DFT results

## amorphous InGaZnO4, 24 Zn atoms, defect-free, quenched sample 6
r2SCAN with semicore states results
remark: such values missed their lab check; a learned potential made the glass
mean size of the quadrupole coupling C_Q of ⁶⁷Zn (over all): 22.2 MHz
mean size of the quadrupole coupling C_Q of ⁶⁷Zn (over the 14 bonded to 4 O): 24.2 MHz
mean size of the quadrupole coupling C_Q of ⁶⁷Zn (over the 10 bonded to 5 O): 19.3 MHz